1. Na2TiFCl4 (#123): BEEF-vdW density of states within about 0.2 eV of the Fermi energy 0.400 states/eV per atom, spin polarization near the Fermi level 100 %, highest spin magnetic moment among all atomic sites 0.874 μB
2. Mo2As3 (C2/m), +1.6% biaxial strain in the (001) plane: r2SCAN+SOC density of states within about 0.2 eV of the Fermi energy 0.392 states/eV per atom
3. Co5PtNi2 (I4/mmm): DFT (r2SCAN) density of states within about 0.2 eV of the Fermi energy 0.861 states/eV per atom, spin polarization near the Fermi level -68.45 %, highest spin magnetic moment among all atomic sites 2.018 μB
4. SrMg2Pd (#63), on the lattice of SrMg2Cu: DFT (r2SCAN) (remark: doubtful: the k-mesh, or the interpolation on it, may be too coarse) density of states within about 0.2 eV of the Fermi energy 0.620 states/eV per atom
5. Ni2Cu3 (#71), +1% biaxial strain in the (100) plane: AM05 density of states within about 0.2 eV of the Fermi energy 0.989 states/eV per atom, highest spin magnetic moment among all atomic sites 0.113 μB
6. Zn4Cu3 (#139), +3% uniaxial strain along [110]: DFT (r2SCAN) density of states within about 0.2 eV of the Fermi energy 0.219 states/eV per atom, uniaxial stress σ (positive in tension) 4.357 GPa
7. InB2 (#191): hybrid DFT (HSE06) density of states within about 0.2 eV of the Fermi energy 0.221 states/eV per atom, Fermi-surface average of vF 15.50 10⁵ m/s
8. LuZrFeGe2 (#12), on the lattice of ScZrFeGe2: WC density of states within about 0.2 eV of the Fermi energy 0.675 states/eV per atom